DFT results

W4CoCu (R-3m, rhombohedral) by PET-OMat-S (machine-learned potential) => heat of formation 0.9 eV atom⁻¹
YScSi2O7 (C2), +2% uniaxial strain along [100] by HSE06 => calculated band-gap energy 6.6 eV
HfZrAs2Br2, 2D sheet by PBE => unit-cell edge length a 3.587 Å, lattice constant b 6.606 Å, ⟨dNN⟩ 2.690 Å, distance between the outermost atomic planes 3.558 Å
ZnCdHgSe3 (P3m1, trigonal) by r2SCAN => incompressibility 54 GPa
GeSi2O6 (C222, orthorhombic) by HSE06@PBE => calculated band-gap energy 6.6 eV
ZrNb2PdSi4 (Pm, monoclinic) by PBEsol => heat of formation -0.6 eV atom⁻¹
HgCl (Fm-3m, cubic) by r²SCAN+D3(BJ) => electronic density of states near the Fermi level (within about 0.2 eV) 0.562 states/eV per atom, mean magnitude of the group velocity on the Fermi surface 6.079 10⁵ m/s, E − E(I4/mmm) 379.1 meV atom⁻¹
Ca5Mn2Bi6 (Pbam, orthorhombic) by PBE => unit-cell edge length a 12.31 Å, lattice constant b 14.39 Å, cell length c 4.620 Å
CoI2 (C2/m) by rVV10 (remark: doubtful: the cell's symmetry or starting geometry may have kept it from a lower structure) => magnetic moment 0.0 Bohr magnetons per atom
BeCo2O3 (Imm2), -1% biaxial strain in the (001) plane by SevenNet-l3i5 (machine-learned potential) => strain energy per atom 0.562 meV atom⁻¹, direction-averaged in-plane stress σip (positive for tension) -0.873 GPa
Ga3AlN4 (Pm, monoclinic), +1.2% uniaxial strain parallel to [010] by PBEsol => maximum first-shell N–neighbour separation r_max 1.963 Å, mean transverse normal strain -0.294 %
InGa2AlSb4 (Pmm2, orthorhombic), at p = 6 GPa by r2SCAN => lowest zone-centre optic mode frequency (negative when imaginary) 32.19 cm^-1
AlBNP (P-6m2) by HSEsol => calculated band-gap energy 0.4 eV
SnGeS2Se2 (P2/m) by r²SCAN+rVV10 => volume per atom 23 Å3/atom
Co4GeSi3 (P2_1, monoclinic), at p = 10 GPa by PBE => maximum first-shell Co–neighbour separation r_max 2.776 Å, relative volume change -4.314 %
Pb2TiSnO6 (P4/mmm, tetragonal) by PBEsol (remark: doubtful) => electron band mass 0.70 mₑ
CdSnO3 (Cm, monoclinic) by SevenNet-l3i5 (machine-learned potential) => heat of formation -1.3 eV atom⁻¹
SnTiO4 (F-43m) by PBEsol (remark: without LO-TO splitting) => ω_max(Γ) 964 cm^-1
Bi2TiMoO8 (C2, monoclinic) by HSE06 => calculated smallest valence-to-conduction band gap at the same k-point 2.885 eV
YSc2In2N5 (Immm) by MACE-MPA-0+D3(BJ) (machine-learned potential) => modulus of rigidity (Hill average) 119.7 GPa, polycrystalline Young's modulus (Hill) 295.0 GPa, Hill-averaged Poisson ratio 0.232, longitudinal sound speed in the polycrystalline material 7.330 km s⁻¹, aggregate shear-wave velocity VS 4.329 km s⁻¹, θD^el 616.3 K
Pb2AlNbO6 (Amm2, orthorhombic) by MACE-MPA-0 (machine-learned potential) => modulus of rigidity (Hill average) 43.76 GPa, polycrystalline Young's modulus (Hill) 115.9 GPa
Al6PAs5 (Cm, monoclinic) by PBEsol => volume per atom 22 Å3/atom
Al4PAs3 (P-43m, cubic), +1% uniaxial strain parallel to [001] by PET-OMat-S (machine-learned potential) => strain energy per atom 0.586 meV atom⁻¹, tension-positive uniaxial stress 0.800 GPa
AlB7P8 (Fmm2, orthorhombic) by HSE06@PBE => calculated band-gap energy 1.1 eV